First-principles data

1. tetragonal intermetallic Ru2Ni2Cu in I4/mmm: LDA (VWN) density of states within about 0.2 eV of the Fermi energy 0.897 states/eV per atom
2. monoclinic Hf2NbVN4 (hafnium niobium vanadium nitride) in Cm, (010) facet, slab thickness = 6.2 Å: HSE06 hybrid DFT density of states within about 0.2 eV of the Fermi energy 0.222 states/eV per atom
3. rhombohedral intermetallic BaRh2In in R-3m, (10-10) facet, slab thickness = 8.0 Å: HSE06 hybrid DFT density of states within about 0.2 eV of the Fermi energy 0.317 states/eV per atom
4. monoclinic iron platinum in C2/m, (100) facet, slab thickness = 4.3 Å: vdW-DF2 density of states within about 0.2 eV of the Fermi energy 0.895 states/eV per atom, spin polarisation of the electronic states near the Fermi level -58.79 %, largest single-site spin moment (m_max) 3.026 μB
5. LaPt in Fm-3m, (110) surface, 8.4 Å film: HSE06 hybrid DFT density of states within about 0.2 eV of the Fermi energy 0.563 states/eV per atom
6. orthorhombic lanthanum vanadite, (100) facet, slab thickness = 5.5 Å: EV93 (remark: not the ground state) density of states within about 0.2 eV of the Fermi energy 0.342 states/eV per atom, spin polarisation of the electronic states near the Fermi level 99.81 %, largest single-site spin moment (m_max) 1.730 μB
7. tetragonal CoTi2Ge2 (cobalt titanium germanide) in P4/mbm, (100) facet, slab thickness = 6.1 Å: SOGGA density of states within about 0.2 eV of the Fermi energy 1.119 states/eV per atom
8. hexagonal NbCoGe (niobium cobalt germanide) in P63mc: DFT-LDA (remark: doubtful: the average over energy may be far from the value at the Fermi level itself, and can even change the other way) density of states within about 0.2 eV of the Fermi energy 0.266 states/eV per atom
9. tetragonal intermetallic ZrTiSn in P4/nmm, (100) facet, slab thickness = 9.9 Å: DFT (PBEsol) density of states within about 0.2 eV of the Fermi energy 1.396 states/eV per atom
10. MnFe2 in Fmmm, (001) surface, 17.9 Å film: DFT-LDA density of states within about 0.2 eV of the Fermi energy 1.271 states/eV per atom, spin polarisation of the electronic states near the Fermi level 34.17 %, largest single-site spin moment (m_max) 2.202 μB
11. Ir2AuZn3 in P4/mmm, (110) surface, 6.5 Å film: HSE06 hybrid DFT density of states within about 0.2 eV of the Fermi energy 0.326 states/eV per atom
12. orthorhombic intermetallic CaNiIn4 in Cmcm, (110) facet, slab thickness = 4.2 Å: HISS (remark: doubtful) density of states within about 0.2 eV of the Fermi energy 0.533 states/eV per atom
13. monoclinic Sc2Zr2N3 (scandium zirconium nitride) in C2/m: SOGGA density of states within about 0.2 eV of the Fermi energy 0.380 states/eV per atom
14. Ca2Sn2AsP, film, in (110) orientation,, thickness ~12 Å, Y replacing the outermost Ca atoms: DFT (PBEsol) (remark: doubtful) density of states within about 0.2 eV of the Fermi energy 0.231 states/eV per atom
15. Mn2Fe3Al4 in P-3m1, (10-10) surface, 14.1 Å film: DFT-LDA density of states within about 0.2 eV of the Fermi energy 1.008 states/eV per atom, spin polarisation of the electronic states near the Fermi level -15.93 %, largest single-site spin moment (m_max) 3.136 μB
16. PdGaO2 in R-3m, (11-20) surface, 13.2 Å film: DFT (PBEsol) density of states within about 0.2 eV of the Fermi energy 0.171 states/eV per atom
17. Ti3InN in C2/m, (100) surface, 17.7 Å film: WC density of states within about 0.2 eV of the Fermi energy 0.821 states/eV per atom
18. Sc2AgGa in P4/mmm, (110) surface, 7.0 Å film: r2SCAN+SOC density of states within about 0.2 eV of the Fermi energy 0.976 states/eV per atom
19. orthorhombic La3B4 (lanthanum boride) in Immm, (100) facet, slab thickness = 4.8 Å: r2SCAN meta-GGA density of states within about 0.2 eV of the Fermi energy 0.538 states/eV per atom
20. orthorhombic intermetallic WRuCu2Al6 in Amm2, (010) facet, slab thickness = 6.4 Å: HSE06 hybrid DFT (remark: doubtful) density of states within about 0.2 eV of the Fermi energy 0.332 states/eV per atom
21. tetragonal intermetallic Nb4W5 in I4/mmm, (100) facet, slab thickness = 4.8 Å: r2SCAN meta-GGA density of states within about 0.2 eV of the Fermi energy 1.323 states/eV per atom
22. Hf2InC in R3m: HSE06 hybrid DFT density of states within about 0.2 eV of the Fermi energy 0.195 states/eV per atom, average vF 7.491 10⁵ m/s
23. trigonal intermetallic Sc3AgIn2 in P-3m1, (10-10) facet, slab thickness = 12.8 Å: HSEsol density of states within about 0.2 eV of the Fermi energy 0.499 states/eV per atom
24. trigonal In3Cu2Co2Sb3 (indium copper cobalt antimonide) in P3m1, (11-20) facet, slab thickness = 4.1 Å: BEEF-vdW density of states within about 0.2 eV of the Fermi energy 0.749 states/eV per atom